DFT results

When monoclinic (P21/c) ZrO2 with Tm on 18.8% of the cation sites and compensating vacancies on 4.69% of the O sites (stress-free, one quasi-random Zr26Tm6O61 cell) is calculated with r2SCAN+rVV10 (remark: the monoclinic phase is strongly distorted), the effective coordination number of Tm is 6.4, the mean bond length of Tm is 2.247 Å, the effective coordination number of Zr is 6.4, the mean bond length of Zr is 2.133 Å, the effective coordination number of O is 3.4 and the mean bond length of O is 2.152 Å.